SiMe3(NHSiMe3) adsorbed on amorphous SiO2 with 4.1 F per nm², molecularly adsorbed at 0.69 per nm²
functional: ωB97M-V//r2SCAN+rVV10
remark: not checked against measurements; one small patch, and a learned potential made the glass; the surface is metastable, as it has a lower form
ΔE_ads (negative means binding): -0.82 eV